InGa4N5 [No. 44], neutral interstitial hydrogen, supercell of 30 atoms / r²SCAN / maximum host-atom displacement: 0.179 Å
Cd4S3Se [No. 6], neutral sulfur-site vacancy (site 3 of 3), 32-atom supercell, elemental reference states / HSE / formation energy E_f: 3.09 eV